Calculated properties

NaAgFeCl4 (I212121)
functional: HSE06
theoretical energy band gap: 3.52 eV

La3Rh9GeB2 (P-3m1)
functional: r²SCAN
R(450 nm): 50 %
R(550 nm): 54 %
R(633 nm): 55 %
R(650 nm): 56 %

Sc5ZrPd4 (P4/mmm)
functional: r²SCAN
average volume of scandium atoms by Bader partitioning: 11.7 Å³
average volume of zirconium atoms by Bader partitioning: 30.7 Å³
average volume of palladium atoms by Bader partitioning: 25.3 Å³

MgCu8Ga3 (P3m1)
functional: r²SCAN
worst-axis resistivity scaling figure of merit ρ0 × λ: 19.6 ×10⁻¹⁶ Ω m²

BiMnFeCmO6 (P21)
functional: r²SCAN+U
number of electrons in occupied 3d states per Fe atom: 6.1
occupied Fe 3d band center relative to the valence band maximum: -3.57 eV
Cm 6d PDOS per atom integrated over occupied states: 1.2
center of gravity of occupied Cm 6d states relative to the valence band edge Ev: -4.36 eV
Cm 5f PDOS per atom integrated over occupied states: 7.1
center of gravity of occupied Cm 5f states relative to the valence band edge Ev: -1.79 eV

Mg2WRh3 (P4/mmm)
functional: r²SCAN
worst-axis resistivity scaling figure of merit ρ0 × λ: 9.62 ×10⁻¹⁶ Ω m²

Ti2AuSn (I4/mmm)
functional: r²SCAN
imaginary part of the interband dielectric function at 3 eV: 13
imaginary part of the interband dielectric function at 5 eV: 14

KGaI4 (P21/c)
functional: r²SCAN
band gap Eg neglecting spin-orbit coupling (r2SCAN): 2.91 eV

Ag3TcBr2F6 (C2/m)
functional: r²SCAN
average volume of silver atoms by Bader partitioning: 19.9 Å³
average volume of technetium atoms by Bader partitioning: 10.0 Å³
average volume of bromine atoms by Bader partitioning: 29.8 Å³
average volume of fluorine atoms by Bader partitioning: 14.3 Å³

AgCo5S8 (F-43m)
functional: r²SCAN
incompressibility: 110 GPa

SrCu (Pnma)
functional: r²SCAN
Cu quadrupolar coupling constant CQ (absolute value): 18.1 MHz
highest pure quadrupole resonance frequency of copper: 10.3 MHz

AgScSnSe3 (Pnma)
functional: r²SCAN+rVV10
average Bader charge of Ag: 0.25 e
average Bader charge of Sc: 1.78 e
average Bader charge of Sn: 0.87 e
average Bader charge of Se: -0.97 e